[DFT-PBEsol] Pt2AgGa in Fmmm: cell volume per atom = 15.1 Å³ per atom
[DFT-PBEsol] Ba2RhNi in R3m: formation enthalpy = -0.14 eV/atom